orthorhombic Mg4Zr4ZnCd [Cmmm] / r²SCAN / ρ: 4.998 g/cm3 / mean NN distance: 3.050 angstrom / a: 4.463 angstrom / lattice constant b: 21.34 angstrom / lattice constant c: 4.464 angstrom / mean Zn–neighbor distance (12 nearest neighbors): 3.053 angstrom
monoclinic CoPd3Ni4 [C2/m] / HSE03 (remark: doubtful: the run may have ended in a false, metastable or unconverged electronic or spin state) / mean density of states in a window of roughly ±0.4 eV centred on E_F: 0.403 states/eV per atom / spin polarisation near the Fermi level: -43.51 %
tetragonal Fe3PtPdNi3 [P4mm], neutral Pt-on-Pd antisite, 32-atom supercell, elemental reference states / r²SCAN+rVV10 / formation energy E_f: -0.63 eV
trigonal Sr6PdZn [P-31c], Ag at the Pd position, 1-in-4 replacement / HISS / mean density of states in a window of roughly ±0.4 eV centred on E_F: 0.784 states/eV per atom
RhSbSe4, sheet / r²SCAN / a: 3.743 angstrom / lattice constant b: 6.472 angstrom / separation of the outermost nuclei along the surface normal: 3.003 angstrom
MAX-phase Mo2GaC / HSE / mean density of states in a window of roughly ±0.4 eV centred on E_F: 0.434 states/eV per atom
Ru4Al3B2 [P4/mmm] / HSE12s / mean density of states in a window of roughly ±0.4 eV centred on E_F: 0.168 states/eV per atom
tetragonal FeCoPt4Ni4 [P4mm], (110) surface plane, d_slab = 7.5 Å / GGA-PBEsol / magnetic moment: 0.87 μB per atom
trigonal TeP2O6F2 [P-3] / HSE06+D3 / atomic volume: 14.6 Å³ per atom
Ge9C [Imm2] / r²SCAN+D3(BJ) (remark: doubtful: it includes the strain energy of another functional's geometry) / E_f: 0.21 eV atom⁻¹
tetragonal BaAu2Ga2 [I4/mmm], Ag at the Au position, 1-in-10 replacement / r²SCAN+SOC / mean density of states in a window of roughly ±0.4 eV centred on E_F: 0.496 states/eV per atom
tetragonal Ga4NP2As [P-4m2], S at the P position, 1-in-8 replacement / vdW-DF-cx (remark: doubtful: it includes the strain energy of another functional's geometry) / substitution energy E_sub: -0.52 eV